DFT results

## LaAg10Al2 (space group Fmmm)
r2SCAN meta-GGA results
ε2^inter(3 eV): 5.9
ε2^inter(5 eV): 4.9

## Cs₆AgBr₅ (space group C2/m)
r2SCAN + spin-orbit coupling results
valence-band spin splitting: 0.00 meV
k-linear spin-splitting coefficient of the valence band: 0.00 eV Å
CB spin splitting: 0.00 meV
CB spin-splitting coefficient α: 0.00 eV Å

## BaCaNi₄Si₂ (space group P6̄m2)
r2SCAN meta-GGA results
ε2^inter(3 eV): 7.1
ε2^inter(5 eV): 4.7

## K₃MoO₄ (space group Pmn2₁)
r2SCAN+U shifted to the HSE06 gap results
computed excess of the optical onset over the energy gap: 0.68 eV
direct-transition absorption onset at α = 10 × 10⁴ cm⁻¹: 5.26 eV
α_direct at λ = 589 nm: 0.54 per μm
ideal PCE at 0.5 μm absorber thickness (direct transitions only): 11.0 %

## Rb₂OsOCl₅ (space group I4mm)
r2SCAN+rVV10 results
SOC-corrected cohesive energy: 3.63 eV/atom

## Na₂UGeO₆ (space group P4₂/m)
r2SCAN meta-GGA results
hull distance: 0.0 meV atom⁻¹
cohesive energy: 5.40 eV/atom
density: 5.37 g/cm^3
formation energy per atom including spin-orbit coupling: -2.560 eV/atom

## Cr₂MnGeN (space group I4/mcm)
r2SCAN meta-GGA results
electronic density of states at the Fermi level N(EF): 0.52 per eV per atom

## Tl2HgNpBr8 (space group P2/m)
HSE06 hybrid DFT results
computed lowest direct bandgap: 2.41 eV